Simulation summary

With rVV10, we obtain for HfSSe [Cm, no. 8] a volume of 24.3 A^3/atom.
With PET-OMat-S (machine-learned potential), we obtain for Sr2Au2Bi intermetallic [Cmmm, no. 65] a volume of 29.3 A^3/atom.
With GGA-PBEsol, we obtain for MnPt4Zn3 [Pmmm] a volume of 14.1 A^3/atom.
With r²SCAN, we obtain for scandium tin germanide (ScSnGe2) [Cmcm, no. 63] a volume of 20.6 A^3/atom.